Computed values

compound; space group; case; method; remark; ⁶⁹Ga isotropic hyperfine coupling [MHz]; axial hyperfine coupling constant b of ⁶⁹Ga (with A∥ = a + 2b) [MHz]
beta-Ga2O3; #12; defect pair of Li incorporated on the Ga sublattice and Li incorporated on the Ga sublattice (Li_Ga–Li_Ga), charge -1, spin 1/2, on the Ga site with 4 O at a mean 1.84 Å and the Ga site with 4 O at a mean 1.84 Å, about C2 symmetry, nucleus: Ga with 4 O at 1.83 to 1.86 Å, 1.84 Å from the atom with the most spin, mean of 2 alike; HSE06; the isotropic part lacks core polarization; -66.0; 1.24
GaN; -; defect pair of a Ga vacancy and S incorporated on the N sublattice (V_Ga–S_N), charge -1, spin 1/2, about C1 symmetry, nucleus: Ga with 3 N at 1.92 to 1.94 Å and 1 S at 2.27 Å, 5.27 Å from the atom with the most spin; r²SCAN on HSE06 geometries; "the isotropic part lacks core polarization; in a test radical the isotropic part was over 25% off the all-electron value"; 11.7; 2.99